ordered In0.2Ga0.4Al0.4P (010) [Cm], 7.8 Å thick layer; HISS (remark: doubtful: it includes the strain energy of another functional's geometry); γ_surf 0.94 J/m²
TaMoCo5Al [Amm2], neutral Co vacancy (site 3 of 3), pure-element reservoirs, 32-atom supercell; PET-OMat-S (machine-learned potential); E_f 1.26 eV
Fe6Ga2B [P31m]; DFT (r2SCAN); a 6.433 angstrom; cell parameter along the c axis 2.915 angstrom
Mg4La2IrRh (010) [Amm2], 4.1 Å thick layer; HSE12s; calculated E_gap 0.00 eV
Li3LaAt6 [C2], neutral Li vacancy (site 1 of 3), 30-atom cell, from the pure elements; PET-MAD-S 1.6 (machine-learned potential); E_f 2.79 eV
ordered Hf0.6Ti0.4N [I4/mmm], neutral Hf vacancy (site 2 of 2), 50-atom host supercell; DFT (r2SCAN); average nearest-neighbor outward relaxation at the defect site 0.087 angstrom; maximum change in position of a host atom 0.159 angstrom
MgScTaO5 [Amm2], F-on-O substitution (site 2 of 6), 1/30 substitution; DFT (PBEsol); substitutional energy 1.77 eV
ordered Ga0.2Al0.8N (001) [Immm], 21.7 Å thick layer; hybrid DFT (HSE06); electron affinity (EA) 2.87 eV